With DFT-r2SCAN, we obtain for Ca4Pb6As6O24BrCl (P-3) a mean electronic dielectric constant ε∞ of 3.939, a long-wavelength index of refraction (isotropic average) of 1.985 and a double refraction (ne − no) of 0.028.
With DFT-r2SCAN, we obtain for HfVBi (I4/mmm) a length of lattice vector a of 4.370 Å, a cell parameter along the c axis of 13.53 Å, a theoretical density of 11.27 g/cc, an average distance from each atom to its closest neighbor of 2.817 Å, a V–neighbour distance averaged over the 4 closest atoms of 2.763 Å and a Hf–neighbour distance averaged over the 4 closest atoms of 2.763 Å.
With DFT-HSE06, we obtain for the (112̄0) surface of UBi₂O₆ (P3̄m1) (slab thickness = 7.8 Å) an electron affinity (EA) of 3.10 eV.
Calculations on the (001) surface of MoNiSi (Pnma) (slab thickness = 10.4 Å) with DFT-r2SCAN yield a γ_surf of 2.72 J m⁻².
With DFT-HSE06, we obtain for the (112̄0) surface of K₂AgAuTe₂ (P6̄m2) (slab thickness = 9.4 Å) a calculated smallest valence-to-conduction band gap at the same k-point of 2.601 eV.
Calculations on the (010) surface of Ca₄AuSnN₂ (Amm2) (slab thickness = 7.0 Å) with DFT-HSE06 (remark: doubtful: it includes the strain energy of another functional's geometry) yield a γ_surf of 1.06 J m⁻².
With DFT-r2SCAN, we obtain for the (11-20) surface of Ca2AuO2Br (R-3m) (9.4 Å film) a γ_surf of 0.75 J m⁻².
Calculations on W substituting for Ta (W_Ta) (site 1 of 3) in Ta₅Al₃ (Cmmm) (on 1 of 20 sublattice sites) with optB86b-vdW yield a DOS within ~0.4 eV of EF of 0.585 states/eV per atom.
With DFT-PBEsol, we obtain for a neutral Ga vacancy (V_Ga) (site 3 of 6) in Ga₆AlSb₇ (P1) (relative to the pure elements, supercell of 28 atoms) a formation energy E_f of 2.01 eV.
Calculations on the (110) surface of In₈Sn (I4/mmm) (slab thickness = 13.6 Å) with DFT-r2SCAN (remark: doubtful) yield a DOS within ~0.2 eV of EF of 0.397 states/eV per atom.
With DFT-HSE06, we obtain for the (110) surface of La₂ZnIn (P4/mmm) (slab thickness = 5.3 Å) (remark: doubtful: the cells may differ in a second way, such as a distortion that only some of them made, so their differences needn't come from the stated change) a WF of 2.99 eV.
Calculations on the (010) surface of V₅Mo (C2/m) (slab thickness = 8.5 Å) with DFT-HSE06 yield a WF of 4.87 eV.